First-principles data

Sn<sub>4</sub>AuAs<sub>2</sub> (space group P-1, No. 2) / r2SCAN+rVV10 / elastic modulus c<sub>24</sub>: 2.8 GPa / elastic modulus c<sub>25</sub>: 0.1 GPa / elastic modulus c<sub>26</sub>: -1.5 GPa / elastic modulus c<sub>34</sub>: 1.9 GPa / elastic modulus c<sub>35</sub>: 0.8 GPa / elastic modulus c<sub>36</sub>: 5.4 GPa
In<sub>2</sub>La<sub>6</sub>CN (space group Fm-3m, No. 225) / r2SCAN / elastic modulus c<sub>11</sub>: 128 GPa / elastic modulus c<sub>12</sub>: 32.6 GPa / elastic modulus c<sub>44</sub>: 41.3 GPa
InNi<sub>5</sub>P (space group P4/mmm, No. 123) / r2SCAN / elastic modulus c<sub>11</sub>: 277 GPa / elastic modulus c<sub>12</sub>: 166 GPa / elastic modulus c<sub>13</sub>: 130 GPa / elastic modulus c<sub>33</sub>: 295 GPa / elastic modulus c<sub>44</sub>: 80.6 GPa / elastic modulus c<sub>66</sub>: 115 GPa
AgB2S4O16 (space group P-1) / r2SCAN / elastic modulus c<sub>44</sub>: 31.6 GPa / elastic modulus c<sub>55</sub>: 15.2 GPa / elastic modulus c<sub>66</sub>: 7.2 GPa / elastic modulus c<sub>14</sub>: -5.4 GPa / elastic modulus c<sub>15</sub>: -3.2 GPa / elastic modulus c<sub>16</sub>: -4.1 GPa